Within RPBE, the Σ31 (51-60) twin boundary in WC-type TaN (remark: not checked against measurements; a lower structure may exist) is found to have a W_sep of 2.94 J/m^2.

A Cl atom (in AlCl2; bonded to Al, and to Al of the surface) of reacted AlCl3 (split into AlCl2 (on Al and F) and Cl (on Al)) on AlN (0001) face with adsorbed fluorine (F/top-layer Al atomic ratio = 0.75) (coverage 1.00 per nm²) was studied in PBEsol ΔSCF on r2SCAN+rVV10 geometries (remark: not checked against measurements; the slab has an unscreened polarization field; other products may be lower), where its Cl 2p3/2 core-level shift with respect to Al-bound Cl in gaseous AlCl₃ equals -0.13 eV.

The reaction [C6H5S]* + Ru(tmm)(CO)3 → [C6H5S]Ru(tmm)(CO)2* + CO (Ru(tmm)(CO)3 = tricarbonyl(trimethylenemethane)ruthenium) at a full inhibitor layer of benzenethiol (bound by PhSH + NH2* → C6H5S* + NH3; 3.4 per nm²) on amorphous Si₃N₄ with surface densities of 4.3 NH₂ and 4.3 NH per nm² (1.16 nm² cell) was studied in HSE06-D3(BJ)//r2SCAN+rVV10 (remark: not checked against measurements; a higher saddle may lie on the way; an unconfirmed saddle; its edge-sharing tetrahedra may be unusually reactive; one patch of a glass that a learned potential made; the slab has a lower form), where its apparent barrier (transition state vs. separated reactants) equals 2.67 eV and its activation barrier from the adsorbed state equals 3.19 eV.

One NO molecule in fluorinated silica glass (SiOF) at 7 at.% F (simulated as Si₃₆F₈O₆₈) (at one cell's lowest site, centred 2.95 Å from the nearest atom of the undisturbed glass, closest contact N to O 2.88 Å) was studied in r2SCAN on r2SCAN+rVV10 geometries (remark: not checked against measurements; the glass is a bond-switching model; the search can miss sites where the gas takes an electron or reacts), where its energy of solution from the gas phase (negative if energetically favourable) equals -0.10 eV.

Within scalar-relativistic r2SCAN, an isolated pair of neutral O and P atoms (lowest electronic state found, relative to the separate atoms) (remark: not checked against measurements) is found to have an interaction potential at an internuclear distance of 0.1 Å of 9043.4 eV, an interaction potential at an internuclear distance of 0.125 Å of 6354.1 eV, an interaction potential at an internuclear distance of 0.15 Å of 4702.8 eV, an interaction potential at an internuclear distance of 0.2 Å of 2832.6 eV, an interaction potential at an internuclear distance of 0.25 Å of 1816.0 eV and an interaction potential at an internuclear distance of 0.3 Å of 1205.7 eV.

A F interstitial in beta-SiC (charge -1, no free-carrier scattering) was studied in r2SCAN + T-matrix and Boltzmann transport (remark: this method missed its lab check on dopants that give free carriers; the defect's scattering is probably a little low; may not be converged in the phonon mesh), where its defect concentration for a 10% reduction in lattice thermal conductivity at 300 K equals 1.2e+19 cm⁻³ and its defect concentration for a 50% reduction in lattice thermal conductivity at 300 K equals 2.2e+20 cm⁻³.

Within RPBE, a single iridium atom on the ruthenium (0001) surface covered by a full monolayer of hydrogen at fcc hollow sites (including any reaction with the surface) (remark: the same calculation in r2SCAN+rVV10 missed its lab check; it reacts with the surface, and a lower structure may well be missing) is found to have an adsorption energy relative to the isolated gas-phase atom (positive = exothermic) of 4.99 eV.

One Xe atom in methylated silica glass (SiCOH) with equal numbers of methyl groups and Si atoms (simulation cell Si₂₂C₂₂O₃₃H₆₆) (at one cell's bottleneck, centred 1.88 Å from the nearest atom of the undisturbed glass, closest contact Xe to H 2.90 Å) was studied in r2SCAN on r2SCAN+rVV10 geometries (remark: not checked against measurements; the glass is a bond-switching model; what the saddle joins is unconfirmed; the barrier is only a lower bound for its path; one of the path's saddles is unconfirmed, so the barrier may be too low), where its overall permeation barrier along the optimal minimum-energy path (MEP) through the glass, referenced to the isolated gas species equals 0.78 eV and its diffusion barrier (highest point on the lowest-barrier path through the glass, relative to the lowest-energy site) equals 0.60 eV.

Within r2SCAN+rVV10, an N atom (in C6H19GaN3; bonded to 2 C and Ga) of reacted Ga(NMe2)3 (turned into C6H19GaN3 (with H from the slab, on O)) on hydroxylated α-cristobalite SiO₂(101) (single silanols, 4.9 OH/nm²) (coverage 0.61 per nm²) (remark: other products may be lower) is found to have an interatomic distance between bonded N and C atoms of 1.44 Å, an interatomic distance between bonded N and Ga atoms of 1.83 Å and a height relative to the topmost heavy atom of the surface before adsorption of 2.4 Å.

the silylation channel of the gas-phase CuCl + Si₂H₆ reaction leading to Cu(SiH₃) + SiH₃Cl was studied in PW6B95-D3(BJ)//ωB97X-D3(BJ) (remark: not checked against measurements), where its activation enthalpy at 298 K relative to the separated reactants on the singlet surface equals -28.7 kJ/mol.

Within RPBE ΔSCF on r2SCAN+rVV10 geometries, a surface Ru atom (bonded to 2 H, 6 Al and 4 Ru; 0.1 Å above the adsorbate-free surface's top heavy atom; one of 3 alike) beside reacted trisilylamine (split into H4NSi3 (on Al and Ru) and 5 × H (on Ru)) on bare RuAl(110) (coverage 1.00 per nm²) (remark: its lab check passed, but had no case like this; other products may be lower) is found to have a Ru 3d5/2 core-level shift with respect to the substrate line of 0.05 eV.

Within rev-vdW-DF2, the reaction Ir(CH2CHCHCH2)Cp(g) + 18 HCOOH(g) → Ir(s) + 27 CO(g) + 29/2 H2(g) + 9 H2O(g) (remark: this method missed its lab check, putting depositions too far uphill) is found to have an electronic energy of reaction of 27.47 eV, a reaction free energy ΔG(T = 200 °C, pi = 1 bar for each gas) of 1.71 eV, a reaction free energy ΔG(T = 300 °C, pi = 1 bar for each gas) of -2.74 eV and a reaction free energy ΔG(T = 400 °C, pi = 1 bar for each gas) of -7.20 eV.

Within r2SCAN, vacant O site near the boundary between Al₂O₃ and GaN(0001) (2.7 Å into the amorphous Al2O3 from interface 1, the Ga face, (0001), of GaN against Al2O3, at a site bonded to 3 Al) (remark: one site in one model; one charge is only metastable; includes a wider rearrangement of the stack; a nearby site is lower; a lower state of another sort isn't counted; not converged with the cell's size; a lower structure may be missing; the same calculation in HSE06 missed its lab check) is found to have a +2/0 CTL relative to the GaN VBM of 2.86 eV.

Within HSE06 on r2SCAN+rVV10 geometries, Sr₂TiO₄ (Ruddlesden-Popper) ((001) film at -0.5% biaxial strain, space group I4/mmm) (remark: not checked against measurements) is found to have a calculated VBM–CBM gap of 3.59 eV.

Within r2SCAN-D4//ωB97X-D3(BJ), the gas-phase dissociative ionization e⁻ + CuCp(NCMe) → Cu(NCMe)⁺ + Cp + 2 e⁻ (NCMe: acetonitrile) (remark: not checked against measurements) is found to have a thermochemical threshold at 0 K of 9.31 eV.

the aqueous cleavage of the In-N bond of [In(OH)3-NH2]⁻ (a cluster model of InN in an alkali) by H2O2 (keeping its O-O bond) (3 further explicit waters, etchant at 1 mol/L, a path on which the metal first binds the new group) was studied in LC-ωPBE-D3(BJ)/SMD//B3LYP-D4 (remark: this method missed its lab check; the metal has fewer neighbors than in many solids, so may react far more easily than its film; the metal may hold too few waters; ωB97M-V's barriers on metals are below measured ones), where its Gibbs free energy barrier at 25 °C (largest rise from the reactants or any preceding minimum) equals 36.4 kJ/mol and its log10 of the pseudo-first-order Eyring rate constant per bond in s⁻¹ at 25 °C and 1 mol/L etchant equals 6.4.

Within optB88-vdW//r2SCAN+rVV10, the reaction SiMe3(NMe2) → SiMe3* + NMe2* (SiMe3(NMe2) = (dimethylamino)trimethylsilane) on bare amorphous HfO₂ substrate (1.19 nm² cell) (remark: not checked against measurements; one patch of a glass that a learned potential made) is found to have an adsorbed-product state energy with respect to the isolated reactants (with annealing of the surface) of -2.50 eV.

Within r2SCAN, Mg-site Ge in MgO (in its lowest form at each charge) (remark: not checked against measurements) is found to have a diagonal component of the isotropic elastic dipole tensor, P11 = P22 = P33 (charge state +2, EF at VBM, positive for lattice expansion) of 1.6 eV.

Within optB88-vdW//rev-vdW-DF2, the reaction CH3CH* → CH3C* + H* on Si-terminated hexagonal MoSi2(10-11) (remark: the same calculation in rev-vdW-DF2 missed its lab check) is found to have an activation barrier relative to the adsorbed reactant of 0.86 eV.

an isolated pair of neutral In and Ta atoms (lowest electronic state found) was studied in scalar-relativistic r2SCAN, where its energy separation of the two lowest-lying electronic configurations found at an internuclear distance of 2.6 Å equals 0.10 eV.

Within r2SCAN-D4//rev-vdW-DF2, solid Hf(C9H18NO)3(NMe2) (C9H18NO has SMILES CC(C)(C)N=C([O-])C(C)(C)C) (molecular crystal, space group P21/c, 4 formula units per primitive cell, hypothetical packing copied from the Zr analogue, an ordered model of a disordered crystal) (remark: the same calculation in rev-vdW-DF2 missed its lab check on differences between like compounds) is found to have an energy of sublimation in the static-lattice approximation of 132.6 kJ/mol, a ΔH_subl at 298 K (est., static energy less 2RT) of 127.6 kJ/mol and a D4 contribution to ΔE_sub (static) of 100.6 kJ/mol.

Within r2SCAN, Au migration by the interstitial mechanism in HfN (space group Fm-3m) is found to have a q_Bader(Au) at the transition state of -0.17 e, a magnetic moment of Au at the transition state of 0.0 μB, a defect relaxation volume in the saddle-point configuration of 30.6 Å3, a nearest gold-nitrogen distance at the transition state of 2.06 Å and a nearest gold-hafnium distance at the transition state of 2.35 Å.

the gas-phase reaction Sb(NEtMe)3 + H2O → Sb(NEtMe)2(OH) + HNEtMe was studied in r2SCAN-D4//PBE0-D3(BJ) (remark: not checked against measurements), where its ΔH_298K for the reaction equals -32.9 kJ/mol.

beryllium- and hafnium-codoped wurtzite AlN, with 8.33% and 8.33% of cation sites occupied, respectively (stress-free, one quasi-random Al40Be4Hf4N48 cell) was studied in r2SCAN (remark: the same calculation in r2SCAN+rVV10 missed its lab check), where its thickness coupling coefficient kt² equals 6.3 %.